r2SCAN run on gallium-doped wurtzite Al₀.₇₅Sc₀.₂₅N (8.33% of cation sites), (0001) film, εxx = εyy = 0%, single SQS cell (Al₃₂Sc₁₂Ga₄N₄₈) (remark: not checked against measurements) finished: lattice constant a = 3.227 Å, lattice constant c = 5.038 Å
transition-state theory on r2SCAN+rVV10 run on a-Al₂O₃ (7.2 OH/nm²), reaction [C2H5O]* + Hf(NMe2)4 → NMe2* + [C2H5O]Hf(NMe2)3 (Hf(NMe2)4 = tetrakis(dimethylamido)hafnium) at a full inhibitor layer of ethanol (bound by EtOH + OH* → C2H5O* + H2O; 5.4 per nm²), lateral cell area 1.11 nm², under 10 Pa of gas (remark: not checked against measurements; from a constrained structure, not a true saddle; in the adsorbed product the ligand only bridges to the surface; one patch of a glass that a learned potential made; the products lie above the transition state; the slab has a lower form; with estimated vibrations) finished: log10 of the reverse rate constant in s⁻¹ (250 °C) = 9.3
HSE06 on r2SCAN+rVV10 geometries run on vacancy-compensated Ge-doped zinc-blende GaN (Ge on 6.25% and vacancies on 2.08% of cation sites), zero pressure, one Ga₄₄Ge₃N₄₈ SQS (remark: not checked against measurements) finished: highest filled level relative to the wurtzite phase's (aligned at the anions) = -0.15 eV, lowest empty level relative to the wurtzite phase's (aligned at the anions) = -0.18 eV
ωB97M-V without VV10//ωB97X-D3(BJ) run on gaseous SiH2Br, name: bromosilyl radical (remark: not checked against measurements) finished: mean static electronic polarizability = 7.96 Å³